Computed values

HSE06 run on diamond cubic Si [#227], substitutional Sb dopant complexed with N at an interstitial site, charge +1, spin 1/2, about Cs symmetry, nucleus: Si with 1 N at 1.73 Å and 2 Si at 2.29 Å, with the most spin (remark: sensitive to the k-mesh; the isotropic part lacks core polarization) finished: ²⁹Si Fermi contact term = -149 MHz, axial spin-dipolar term b of the ²⁹Si A-tensor (A∥ = a_iso + 2b) = -49.0 MHz